formula & system & method & remark & result \\
\hline
interstitial O in the Rh(111) subsurface & O coverage 5.3 atoms/nm² (3 per cell), most weakly bound atom at its most stable site 2.15–4.3 Å below the surface, the rest staying adsorbed & rev-vdW-DF2 & - & maximum host-atom displacement induced by all O atoms in the cell 0.49 angstrom; energy cost of the host-lattice distortion caused by all O atoms in the cell together 1.89 eV \\
oxygen interstitial in the subsurface region of CoSi$_2$(111) (Si-terminated) & O in its lowest-energy position at 2.58–5.16 Å depth, 2.0 atoms nm⁻² & rev-vdW-DF2 & - & maximum host-atom displacement 0.52 angstrom; deformation energy E$_{def}$ of the host lattice 2.05 eV \\
atomic N on the Cu(100) surface & 1.7 N atoms/nm², most stable site & rev-vdW-DF2 & - & maximum host-atom displacement 0.13 angstrom; deformation energy E$_{def}$ of the host lattice 0.12 eV \\
oxygen interstitial in the subsurface region of IrSi(011) (Si-terminated) & axes b < a < c, 1.3 O atoms/nm², most stable site 2.15 to 4.3 Å deep & rev-vdW-DF2 & a whole plane shifted sideways, so it may depend on the slab's size & maximum host-atom displacement 0.54 angstrom; deformation energy E$_{def}$ of the host lattice 1.24 eV \\
H adsorbed on Ni/Si-terminated NiSi(010) & axes b < a < c, 1.7 H atoms/nm², most stable site & rev-vdW-DF2 & - & maximum host-atom displacement 0.09 angstrom; deformation energy E$_{def}$ of the host lattice 0.07 eV \\
transition state for B diffusion into Al-terminated RuAl(100) & 1.4 B atoms per nm², between the lowest-energy surface and subsurface (depth ≤ 2.15 Å) sites & rev-vdW-DF2 & - & maximum host-atom displacement 0.84 angstrom; deformation energy E$_{def}$ of the host lattice 2.63 eV \\
Si-terminated C54-TiSi$_2$(111) with subsurface interstitial B & axes a < b < c, 1.5 B atoms/nm², most stable site up to 2.15 Å deep & rev-vdW-DF2 & the clean surface is partly reconstructed & maximum host-atom displacement 0.53 angstrom; deformation energy E$_{def}$ of the host lattice 1.06 eV \\
atomic N on the Mo(110) surface & 1.8 N atoms/nm², most stable site & rev-vdW-DF2 & - & maximum host-atom displacement 0.11 angstrom; deformation energy E$_{def}$ of the host lattice 0.17 eV \\
N adatom on Pt(111) & weakest-bound N at 4.2 atoms/nm² (2/cell), most stable site, others still adsorbed & rev-vdW-DF2 & metastable, as a structure with two adatoms bonded lies lower & maximum host-atom displacement induced by all N atoms in the cell 0.12 angstrom; energy cost of the host-lattice distortion caused by all N atoms in the cell together 0.25 eV \\
transition state for inward diffusion of O at CoAl(110) with mixed Al/Co termination & 10.3 O/nm² (7/cell), weakest-bound adatom, surface ↔ subsurface (≤ 2.15 Å deep), most stable site of each, rest on the surface & rev-vdW-DF2 & magnetic, but relaxed without spin & maximum host-atom displacement induced by all O atoms in the cell 0.99 angstrom; energy cost of the host-lattice distortion caused by all O atoms in the cell together 4.45 eV \\
atomic P on the Al-terminated θ-CuAl2(001) surface & 1.4 P atoms/nm², most stable site & rev-vdW-DF2 & - & maximum host-atom displacement 0.57 angstrom; deformation energy E$_{def}$ of the host lattice 0.29 eV \\
the transition state for diffusion of H into the Ir(111) surface & the most weakly bound atom of an adsorbed layer of 15.5 H atoms/nm² (9 per cell), with the others left on the surface, between its most stable site up to 2.15 Å deep and that 2.15 to 4.3 Å deep & rev-vdW-DF2 & - & maximum host-atom displacement induced by all H atoms in the cell 0.14 angstrom; energy cost of the host-lattice distortion caused by all H atoms in the cell together 0.71 eV \\
subsurface O interstitial in NiAl(110) (Al/Ni termination) & O in its lowest-energy position at 2.15–4.3 Å depth, 1.4 atoms nm⁻² & rev-vdW-DF2 & - & maximum host-atom displacement 0.50 angstrom; deformation energy E$_{def}$ of the host lattice 1.16 eV \\
interstitial C in the subsurface of Si-terminated tetragonal WSi$_2$(112) & C in its lowest-energy position at 2.15–4.3 Å depth, 1.2 atoms nm⁻² & rev-vdW-DF2 & a host atom moved far off its site & maximum host-atom displacement 1.25 angstrom; deformation energy E$_{def}$ of the host lattice 2.82 eV \\